Calculated properties

sapphire (Al₂O₃), C dopant on an Al site neighboring a Ga dopant on an Al site (C_{Al}–Ga_{Al}), charge +2, spin 1/2, about C1 symmetry, nucleus: Al with 6 O at 1.83 to 1.97 Å, 1.86 Å from the atom with the most spin by HSE06 → ²⁷Al quadrupolar coupling constant -2.18 MHz, ηQ 0.78, spin density integrated over the atom's Voronoi cell -0.008 electrons, PAW-sphere s spin population of the atom -0.003 electrons, p contribution to the site's PAW-sphere spin magnetisation -0.005 electrons, Nd↑ − Nd↓ in the atom's PAW sphere -0.001 electrons
wurtzite AlN, Co dopant on an Al site (Co_{Al}), charge +1, spin 5/2, about C3v symmetry, nucleus: Al with 4 N at 1.88 to 1.92 Å, 3.13 Å from the atom with the most spin, mean of 6 alike by DD-PBE0 on HSE06 geometries → ²⁷Al quadrupolar coupling constant 3.89 MHz, spin density integrated over the atom's Voronoi cell 0.012 electrons